Simulation summary

HSE06 hybrid DFT run on Ge, nitrogen-vacancy complex, total magnetization (μB): 1 for q = 0, 0 for q = -1 (remark: the spin is unsure; depends on the cell's size; from an extrapolated curve; such barriers missed their lab check, and real ones can be far lower) finished: classical capture barrier from the configuration-coordinate curves (hole capture at charge -1) = 0.02 eV